## tetragonal osmium sesquisilicide (Os₂Si₃) (P4̄c2)
r²SCAN+rVV10 results
E_form: -0.41 eV per atom
lab value: Os2Si3 (Pbcn): formation enthalpy = -49.5 kcal/mol (298 K)